formula; space group; theory; specific isochoric heat capacity cv at T = 298 K [J/g·K]
InAl(BO3)2; R-3; r²SCAN; 0.570
V2O2(CN2); #164; r²SCAN; 0.671